Simulation summary

- (101)-oriented alpha-cristobalite SiO2 with 4.9 Q3 Si-OH surface sites per nm², band of the umbrella of SiH3 bonded to O (mixed with the O-Si stretch of SiH3 bonded to O; the lower in wavenumber of 2 such; one mode per cell) at the reacting site after the step Hf-O-H* + SiH3(NiPr2) → Hf-O-SiH3* + HNiPr2 (earlier: HfCl4 binds at O-H and loses Cl as HCl, then H2O replaces the grafted group's Cl with OH, releasing HCl (three times)), simulation cell of 1.6 nm²: r2SCAN+rVV10 (remark: such values missed their lab check in r2SCAN+rVV10; the product may have lower forms) harmonic frequency 978 cm⁻¹, ω_harm (D in place of H) 735 cm⁻¹
- Al2O3 (space group R-3c), corundum-type structure, in shear on (0001) along [2-1-10], other stresses relaxed: r2SCAN volumetric strain at a shear strain of 19.2% 3.9 %, volumetric strain at a shear strain of 21% 9.2 %
- single W vacancy in amorphous W2C, mean of the per-site values: r2SCAN (remark: not checked against measurements; a learned potential made the glass; sites were chosen for an easy hop of the host's atom) vacancy formation energy relative to bulk W 1.10 eV
- melt-quenched amorphous InGaZnO4 (quench rate 270 K/ps), 24 Ga atoms, defect-free quenched configuration #3: r2SCAN (remark: such values missed their lab check; a learned potential made the glass) site-averaged absolute value of C_Q for ⁷¹Ga (all Ga sites) 16.4 MHz, average absolute nuclear quadrupole coupling constant (C_Q) of ⁷¹Ga for the 18 sites with 4-fold oxygen coordination 16.5 MHz, average absolute nuclear quadrupole coupling constant (C_Q) of ⁷¹Ga for the 6 sites with 5-fold oxygen coordination 16.1 MHz
- zircon-type HfSiO4, As-for-Si substitution (AsSi): r2SCAN with HSE06 band edges (remark: this method missed its lab check on levels) ZPL position for hole capture by a center of charge -1 4.07 eV, relaxation energy for hole capture in charge state -1 1.41 eV, average vibrational quantum for hole capture by a center of charge -1 66 meV, Huang–Rhys factor (lower bound) for hole capture in the -1 charge state 21.5, classical activation energy for non-radiative capture of a hole by the defect with charge -1 1.25 eV, emission FWHM at 300 K for hole capture in charge state -1 0.78 eV
- Dy-doped anatase TiO2 with 2 Dy substituting for Ti and 1 oxygen vacancy per 8 formula units, stress-free P1 structure, lowest-energy arrangement identified, parent anatase axes, a ≤ b: PBEsol (remark: not checked against measurements; the anatase cell is probably only metastable; the anatase cell is partly reconstructed; an anion lies between two sites, so this means little; includes local shifts around the defects) mean polar displacement Δ_Ti along a 0.040 angstrom, b component of the average Ti polar displacement 0.004 angstrom, average polar shift of Ti in the c direction 0.054 angstrom, P_ionic from formal oxidation states 13.4 μC/cm²
- the gas-phase dissociative ionization e⁻ + BCl2(StBu) → BCl2 + StBu⁺ (rearranged) + 2 e⁻: PBE0-D3(BJ)//ωB97X-D3(BJ) (remark: not checked against measurements) minimum energy thermochemically required for the reaction at 0 K 10.63 eV
- B segregated at the Σ3 (111)[1-10] symmetric tilt grain boundary in fcc Rh, solute in its most stable interstitial site, area per solute 0.75 nm²: r2SCAN (remark: this method missed its lab check) segregation energy relative to an interstitial site in bulk Rh (negative = favorable segregation) 0.01 eV
- polar orthorhombic (Pca21) HfO2 with Al on 12.5% of the cation sites and compensating vacancies on 3.12% of the O sites, with the dopants filling adjacent cation planes in turn, normal to the polar phase's b axis, stress-free, Hf28Al4O62 cell, single domain, axis 1 the long one and 3 along the polarization as counted from fluorite: r2SCAN+rVV10 (remark: not checked against measurements) piezo coefficient d33 -2.8 pm/V, piezo coefficient d31 -2.3 pm/V, piezo coefficient d32 -1.5 pm/V, piezo coefficient d15 -4.4 pm/V, piezo coefficient d24 5.0 pm/V, effective piezoelectric coefficient d33,f of a clamped film along c -4.02 pm/V
- amorphous In-Ga-Zn oxide (In:Ga:Zn = 3:1:1), nearest metal to an H on metal at an O vacancy holding one H (charge +1): r2SCAN (remark: such values missed their lab check; a learned potential made the glass) mean absolute ⁷¹Ga quadrupolar coupling constant C_Q over 4 sites where that atom is Ga 11.0 MHz, min abs(C_Q) of ⁷¹Ga for 4 sites with Ga as that atom 6.7 MHz, maximum absolute ⁷¹Ga quadrupolar coupling constant C_Q among 4 sites where that atom is Ga 13.8 MHz, SD (1σ) of absolute ⁷¹Ga C_Q values (4 Ga sites) 3.1 MHz
- pristine rutile GeO2(110): r2SCAN ΔSCF on r2SCAN+rVV10 geometries (remark: its lab check passed, but had no case like this; a 3p hole stands in for the 3d one) Ge 3d5/2 core ionization energy at an interior site around 6 Å deep (from the vacuum level, calibrated to one experimental peak) 38.53 eV
- a free-standing (011) film of 8 cation layers cut from monoclinic (P21/c) ZrO2, with 1 × (O added as a peroxide) on each face per 38 Å² cell: one-shot HSE06 on r2SCAN+rVV10 orbitals and geometries (remark: not checked against measurements) surface formation energy (mean of both faces, relative to the crystal and free O2 at 0 K) 1.59 J m-2, relative energy (references: bulk monoclinic P21/c and free O2, 0 K) 470.3 meV per cation, reaction energy per O added to the bare film as a peroxide from O2 (negative if favourable) 0.244 eV, IP − IP_bare (each from the bulk valence band edge and averaged over both faces) 0.96 eV
- amorphous multicomponent oxide with In, Ga and Zn cations in a mole ratio of 1:3:2, O atom (bonded to 2 Ga and 1 Zn; 2.93 Å from the defect) at an O vacancy (charge 0; the missing O was bonded to 2 Ga and 1 Zn; nearest metals Ga at 1.5 Å, Ga at 1.8 Å, Zn at 2.7 Å, Ga at 3.4 Å and Zn at 3.5 Å): r2SCAN (remark: not checked against measurements; a learned potential made the glass; with the core hole its sign may differ) initial-state O 1s binding energy relative to the average for oxygen in the defect-free film 0.18 eV, initial-state O 1s core-level shift (CLS) from the same atom's binding energy in the pristine structure -0.04 eV
- the aqueous cleavage of the Zr-N bond of ZrF3-NHZr(OH)3 (a cluster model of the oxidised surface of a nitride of Zr) by acid hydrolysis with H3O⁺, 3 further explicit waters, etchant at 1 mol/L, hydrolysis: PBE0-D3(BJ)/SMD//B3LYP-D4 (remark: this method missed its lab check; includes the metal's uptake of water; the metal may hold too few waters; forms with a further bridge, which can be much lower, were left out) Gibbs free energy of the reactant complex relative to the separated reactants at 25 °C -144.9 kJ/mol, ΔG‡ (Zr–N cleavage, 25 °C, vs. separated reactants) -84.2 kJ/mol, Gibbs free energy of the product complex relative to the separated reactants at 25 °C -210.4 kJ/mol
- Si(100)-(2×1), with one OH and one H on each dimer, and every OH on the same side of the row, reaction O-H* + MoO2Cl2 → O-MoO2Cl* + HCl, 1.18 nm² cell, gas at 10 Pa: transition-state theory on rev-vdW-DF2//r2SCAN+rVV10 (remark: this method missed its lab check on sticking probabilities) Arrhenius parameter E_a for the rate constant from the adsorbed state at 250 °C 0.56 eV, log10 of the first-order rate constant for reaction of the adsorbed species, in s⁻¹, at 250 °C 7.4, base-10 logarithm of the reverse rate coefficient in s⁻¹ at 250 °C 10.8, log10 of the reactive sticking probability at 250 °C -3.7
- uncovered monoclinic HfO2 (001), etch step *HfCl + HCl(g) → *HfCl-Cl + H (on 1 O) (HCl splitting its H-Cl bond; once the site has reacted with 1 HCl), cell area 1.06 nm²: RPBE//r2SCAN+rVV10 (remark: not checked against measurements; the surface is metastable, as it has a lower form) intrinsic activation energy (relative to the adsorbed reactant) 0.28 eV, TS energy relative to separated reactants 0.46 eV, reverse activation energy 0.62 eV, E_a,overall (largest rise from any state to a later one) 0.46 eV
- α-MoTe2, Ru-for-Mo substitution (RuMo): r2SCAN+rVV10 net atomic charge of Ru from Bader analysis, defect charge state +2 -0.08 e, net atomic charge of Ru from Bader analysis, defect charge state +1 -0.08 e, net atomic charge of Ru from Bader analysis, defect charge state 0 -0.11 e, net atomic charge of Ru from Bader analysis, defect charge state -1 -0.10 e
- rutile TiO2 with 1 Ti replaced by Si in a supercell of 8 formula units, fully strained epitaxial (101) film on SnO2, P1 phase: PBEsol (remark: not checked against measurements) calculated band gap E_g 2.25 eV
- reaction TiI4* + SiCl3* → TiI3* + SiCl3I* on Si-terminated TiSi(210) (axes b < c < a): r2SCAN+rVV10//rev-vdW-DF2 (remark: this method puts whole depositions too far uphill) reaction energy with each species adsorbed separately 1.35 eV
- NiSi (space group Pmmn), (101) surface on top, current in-plane and orthogonal to [010], single-crystal, purely diffuse surfaces, a the shorter of the a and b axes: r2SCAN + a Boltzmann size-effect model (remark: not checked against measurements; its bulk resistivity comes from a calculation that missed its lab check) resistivity of a 5 nm wide square wire at 295 K 31.7 μΩ-cm, resistivity of a 10 nm wide square wire at 295 K 20.0 μΩ-cm, resistivity of a 20 nm wide square wire at 295 K 14.0 μΩ-cm
- amorphous multicomponent oxide with In, Ga and Zn cations in a mole ratio of 5:1:3, O atom (bonded to 4 In; 2.91 Å from the defect) at an O vacancy holding two H (charge +2; as one H on metal and a hydroxyl; the missing O was bonded to 2 In and 1 Zn; nearest metals In at 2.0 Å, In at 2.1 Å, Zn at 2.3 Å, In at 3.2 Å and Zn at 3.3 Å): r2SCAN (remark: not checked against measurements; a learned potential made the glass; without the cell's charged background, about 0.2 eV higher per unit of positive charge; with the core hole its sign may differ) initial-state O 1s binding energy relative to the average for oxygen in the defect-free film 0.61 eV, initial-state O 1s core-level shift (CLS) from the same atom's binding energy in the pristine structure 0.09 eV
- isolated neutral Cl–Ru atom pair, lowest unrestricted SCF solution located: scalar-relativistic r2SCAN ⟨S²⟩ at 0.6 Å 0.76, ⟨S²⟩ at 0.7 Å 0.76, ⟨S²⟩ at 0.8 Å 0.75, ⟨S²⟩ at 0.9 Å 0.76, ⟨S²⟩ at 1 Å 3.76, ⟨S²⟩ at 1.1 Å 3.76
- a-Si3N4 with 4.3 NH2/nm² and 4.3 NH/nm², tetrakis(dimethylamido)hafnium adsorbed on a full inhibitor layer of acetylacetone (enol) (bound by Hacac + NH2* → C5H7O2* + NH3; 3.4 per nm²), less one molecule per cell,, surface cell area 1.16 nm², p = 10 Pa: transition-state theory on optB88-vdW//r2SCAN+rVV10 (remark: not checked against measurements; one patch of a glass that a learned potential made; the slab has a lower form; with estimated vibrations) log10 θ_mol,eq (fractional, non-reactive) at 250 °C -8.3
- MoO2F2* + H* → MoO2F* + HF* on Mo(110) (10.7 H/nm² precoverage), A = 1.12 nm²: RPBE//rev-vdW-DF2 (remark: the barrier may be too high, as the path starts above the reactants' lowest state; only an estimate, as no saddle converged; the clean surface's value is doubtful) transition-state destabilization relative to the clean surface, both energies referenced to the gas (positive = less stable) 0.73 eV
- first intermediate in the aqueous cleavage of the Si-N bond of Si(NH2)3-NH2 (a cluster model of silicon nitride) by HF with H3PO4, 3 further explicit waters, etchant at 1 mol/L, its parts already together, associative path; at this point: adduct: ωB97M-V/SMD//B3LYP-D4 Wiberg bond order (WBO) of the silicon–nitrogen bond to the leaving group 0.46, IAO net charge q(Si) of the central atom 1.79 e, IAO charge q(N) of the leaving atom -0.79 e, Wiberg bond index of the newly formed Si–F bond 0.47
- Ti5Si3 (space group P6_3/mcm), Au-for-Si substitution (AuSi), chemical potentials bounded by the elemental phases or spontaneous vacancy formation, competing compounds not considered: r2SCAN (remark: not checked against measurements) heat of solution of bulk gold at the Ti-rich limit -0.56 eV, heat of solution of bulk gold at the Si-rich limit 1.61 eV
- pristine TiN(100), RuO4 adsorbed on a full inhibitor layer of trichloro(propyl)silane (bound by Si(nPr)Cl3 → SiC3H7Cl2* + Cl*; 1.7 per nm²), supercell area of 1.78 nm²: r2SCAN+rVV10 (remark: not checked against measurements; its electronic state is in doubt) adsorption energy for molecular (undissociated) adsorption, negative if favorable -6.27 eV
- AlN(10-10) fully covered with Al–NH2 and N–H groups (one adsorbate per top-layer Al or N), band of the Al-N stretch of NH2 bonded to Al (mixed with the motion of the slab's own bonds; one mode per cell) at the reacting site after the step N-H* + Hf(NEtMe)4 → N-Hf(NEtMe)3* + HNEtMe, simulation cell of 0.9 nm²: r2SCAN+rVV10 (remark: noisy force constants; the product may have lower forms) harmonic frequency 726 cm⁻¹, ω_harm (D in place of H) 707 cm⁻¹
- gaseous GeEt2Cl2, name: dichlorodiethylgermane: ωB97M-V without VV10//ωB97X-D3(BJ) net dipole moment 3.11 D
- H-terminated 4H-SiC(000-1) with bilayer steps, band of the Si-H stretch of SiH bonded to three C (one mode per cell) at the reacting site before the step SiH2(g) + H* → SiH3* (at a surface Si atom at a step's edge; with very narrow terraces), simulation cell of 2.6 nm²: PBEsol harmonic frequency 2061 cm⁻¹
- gas-phase reaction BMe2(tBu) → BHMe2 + Me2C=CH2: CCSD(T)//PBE0-D3(BJ) (remark: the same calculation in ωB97M-V missed its lab check) Δ‡H at 298 K (one step) 137.4 kJ/mol
- the reactant complex of the gas-phase protolysis TaCl5 + CH3OH → Ta(CH3O)Cl4 + HCl, singlet: r2SCAN-D4//ωB97X-D3(BJ) (remark: not checked against measurements) enthalpy relative to the separated reactants at 298 K -84.2 kJ/mol